Calculated properties

r2SCAN+rVV10 gives the (111) surface of KBaYWO6 (space group P42/mmc) a surface energy σ of 1.42 J/m^2.
DFT (PBEsol) predicts that the Rh₄Pd₆CdSi₅ (100) surface (space group Pm, No. 6) has a surface energy σ of 1.73 J/m^2.